Simulation summary

[DFT (PBEsol)] amorphous SiO2 with 4.1 OH/nm², band of the O-H stretch of hydrogen-bonded OH bonded to Si (one mode per cell) at the reacting site after the step O-H* + O-HfI3* → (O)2HfI2* + HI (earlier: HfI4 binds at O-H and loses I as HI), cell covering 1.5 square nanometres (remark: not checked against measurements; one small patch, and a learned potential made the glass; the product may have lower forms): I_IR per cell (E ⊥ surface) = 2.9 km/mol